ruthenium at the coincidence-lattice interface between the (001) faces of Mo and TiN, solute in place of Mo, 3.1 Å away from the interface plane, areal density one solute per 0.79 nm², 8:9 cell matching, rotation angle 45°, TiN in-plane strains of -0.7% and -0.7% | r²SCAN (remark: not checked against measurements; an idealized interface, with no sites tried inside the TiN) | dopant or impurity segregation energy, bulk Mo substitutional site as zero (negative if trapped): -1.09 eV
Li at the Σ3 (111)[1-10] symmetric tilt grain boundary in bcc Mo, one solute atom per 0.69 nm² | RPBE (remark: the same calculation in r2SCAN missed its lab check) | segregation energy at the most stable site, relative to a substitutional site in bulk Mo (negative = favorable segregation): -0.36 eV